DFT results

CsRbSr2Cl6 [Amm2], (001) biaxial strain, ε∥ = +1%, ε⊥ = 0
functional: DFT (r2SCAN)
mean NN distance: 3.000 Å
minimum first-shell distance around Sr: 2.872 Å
maximum distance from Sr to its first-shell neighbors: 2.935 Å

SnSi3CGe3 [Cm], +1.5% uniaxial strain along [010], other dimensions held
functional: DFT (PBE)
mean NN distance: 2.228 Å
minimum first-shell distance around Sn: 2.265 Å
maximum distance from Sn to its first-shell neighbors: 2.265 Å

rock-salt HfN [Fm-3m], (001) biaxial strain, ε∥ = +2.4%, ε⊥ = 0
functional: DFT (PBEsol)
mean NN distance: 2.245 Å
minimum first-shell distance around N: 2.245 Å
maximum distance from N to its first-shell neighbors: 2.299 Å

W3Se5S, sheet, +0.5% biaxial strain in its plane
functional: DFT (PBEsol)
mean NN distance: 2.471 Å
geometric thickness (center to center of the outermost atoms): 3.387 Å
minimum first-shell distance around S: 2.398 Å
maximum distance from S to its first-shell neighbors: 2.398 Å

ScTaO4 [Cmmm], -3.6% biaxial strain in the (001) plane, other dimensions held
functional: DFT (PBE)
mean NN distance: 1.975 Å
minimum first-shell distance around O: 1.925 Å
maximum distance from O to its first-shell neighbors: 2.082 Å

FeBi2Se4, sheet, +1.5% biaxial strain in its plane
functional: DFT (LDA)
mean NN distance: 2.725 Å
geometric thickness (center to center of the outermost atoms): 9.731 Å
minimum first-shell distance around Fe: 2.624 Å
maximum distance from Fe to its first-shell neighbors: 2.624 Å

beta-Nb3Br8, (0001) biaxial strain, ε∥ = +2%, ε⊥ = 0
functional: PBE+D3(BJ)
mean NN distance: 2.633 Å
minimum first-shell distance around Nb: 2.567 Å
maximum distance from Nb to its first-shell neighbors: 2.898 Å

berlinite (AlPO4) [P3121], on the lattice of GaPO4
functional: DFT (PBEsol)
mean NN distance: 1.569 Å
average nearest-neighbor distance at the 4-coordinate Al site: 1.746 Å

Pb3Si4C5Ge2 [Cm], same cell size and shape as Sn3Si4C5Ge2
functional: DFT (PBEsol)
mean NN distance: 2.028 Å
mean distance between the Pb site and its first-shell neighbors: 2.439 Å

SnGeTe2 [C2/m], +1.5% biaxial strain in the (100) plane, other dimensions held
functional: DFT (r2SCAN)
mean NN distance: 2.991 Å
minimum first-shell distance around Sn: 3.017 Å
maximum distance from Sn to its first-shell neighbors: 3.352 Å

ZrPtSi [Pnma], shear strain of +0.75% between the [100] and [001] directions
functional: DFT (PBE)
mean NN distance: 2.587 Å
minimum first-shell distance around Zr: 2.772 Å
maximum distance from Zr to its first-shell neighbors: 3.514 Å

RbAgO [P4/nmm], same cell size and shape as RbKO
functional: DFT (PBEsol)
mean NN distance: 2.204 Å
mean distance between the Ag site and its first-shell neighbors: 1.975 Å

Ga2Te2S, sheet, on the lattice of In2Te2S
functional: DFT (PBE)
mean NN distance: 2.720 Å
geometric thickness (center to center of the outermost atoms): 6.016 Å
average nearest-neighbor distance at the 6-coordinate Ga site: 2.816 Å

CdCl2-type MnCl2, same cell size and shape as CdCl2
functional: rev-vdW-DF2
mean NN distance: 2.585 Å
average nearest-neighbor distance at the 6-coordinate Mn site: 2.585 Å

V2STe2 [P-6m2], +1.8% shear strain between [1-100] and [11-20]
functional: DFT (PBEsol)
mean NN distance: 2.484 Å
minimum first-shell distance around S: 2.168 Å
maximum distance from S to its first-shell neighbors: 2.169 Å

BaSnF4 [P21]
functional: DFT (PBE)
remark: doubtful
mean NN distance: 2.305 Å
cell parameter along the c axis: 8.683 Å

Pt5AgCu3Al3 [P2/m], (100) biaxial strain, ε∥ = -3%, ε⊥ = 0
functional: DFT (PBEsol)
mean NN distance: 2.565 Å
minimum first-shell distance around Ag: 2.558 Å
maximum distance from Ag to its first-shell neighbors: 2.779 Å

pre-perovskite PbTiO3, +2% strain along [110], no Poisson relaxation
functional: DFT (PBE)
mean NN distance: 1.933 Å
minimum first-shell distance around Pb: 2.256 Å
maximum distance from Pb to its first-shell neighbors: 2.646 Å

Bi2TiScO6 [Amm2], same cell size and shape as Bi2TiAlO6
functional: DFT (PBEsol)
mean NN distance: 1.960 Å
average nearest-neighbor distance at the 6-coordinate Sc site: 1.992 Å

NiSe2 [Pa-3], (111) biaxial strain, ε∥ = +3%, ε⊥ = 0
functional: DFT (PBEsol)
mean NN distance: 2.457 Å
minimum first-shell distance around Se: 2.448 Å
maximum distance from Se to its first-shell neighbors: 2.553 Å

CoNiCu2 [Imm2], +3% strain along [001], no Poisson relaxation
functional: DFT (PBEsol)
mean NN distance: 2.464 Å
minimum first-shell distance around Ni: 2.464 Å
maximum distance from Ni to its first-shell neighbors: 2.531 Å

rhombohedral Sb [R-3m], +3.6% biaxial strain in the (0001) plane, other dimensions held
functional: DFT (PBE)
mean NN distance: 3.004 Å
minimum first-shell distance around Sb: 3.004 Å
maximum distance from Sb to its first-shell neighbors: 3.004 Å

AuCuIn [F-43m], on the lattice of AuAgIn
functional: DFT (PBEsol)
mean NN distance: 2.759 Å
average nearest-neighbor distance at the 4-coordinate Cu site: 2.759 Å

Al8Te2Se5S, two-dimensional (2D) nanosheet
functional: DFT (PBEsol)
mean NN distance: 2.453 Å
geometric thickness (center to center of the outermost atoms): 5.247 Å
a: 3.795 Å
b lattice parameter: 13.08 Å
average nearest-neighbor distance at the 4-coordinate Al site: 2.512 Å

ordered Sn0.25Si0.75O2 [C2], same cell size and shape as GeSi3O8
functional: DFT (PBEsol)
mean NN distance: 1.652 Å
average nearest-neighbor distance at the 4-coordinate Sn site: 1.945 Å

YGe2SbTe5 [P3m1], +2.4% strain along [0001], no Poisson relaxation
functional: rev-vdW-DF2
mean NN distance: 2.992 Å
minimum first-shell distance around Te: 2.945 Å
maximum distance from Te to its first-shell neighbors: 3.284 Å

Ge2Y2Te5 [P-3m1], same cell size and shape as Ge2Sb2Te5
functional: rev-vdW-DF2
mean NN distance: 2.975 Å
average nearest-neighbor distance at the 6-coordinate Y site: 3.072 Å

alpha-CsPbBr3, +3% strain along [110], no Poisson relaxation
functional: DFT (r2SCAN)
mean NN distance: 3.230 Å
minimum first-shell distance around Br: 2.967 Å
maximum distance from Br to its first-shell neighbors: 3.011 Å

FeSe [P4/nmm], same cell size and shape as FeS
functional: rev-vdW-DF2
mean NN distance: 2.273 Å
average nearest-neighbor distance at the 4-coordinate Se site: 2.273 Å

ZnCd2WN4 [Pc], (001) biaxial strain, ε∥ = +1.5%, ε⊥ = 0
functional: DFT (r2SCAN)
mean NN distance: 2.004 Å
minimum first-shell distance around W: 1.874 Å
maximum distance from W to its first-shell neighbors: 1.898 Å

WHfS3Te [P3m1], same cell size and shape as WMoS3Te
functional: rev-vdW-DF2
mean NN distance: 2.526 Å
average nearest-neighbor distance at the 6-coordinate Hf site: 2.700 Å

delafossite AgInO2, (10-10) biaxial strain, ε∥ = -3.6%, ε⊥ = 0
functional: DFT (PBEsol)
mean NN distance: 2.023 Å
minimum first-shell distance around In: 2.122 Å
maximum distance from In to its first-shell neighbors: 2.142 Å